Calculated properties

Mg3 O6 W1 [R-3]
functional: PBEsol
atomic volume: 11 Å3/atom